Calculated properties

Formula  Space group  Theory  Net magnetic moment [μB per atom]
potassium lanthanum titanium oxide KLaTiO$_{4}$  P4/nmm, No. 129  r²SCAN  0.00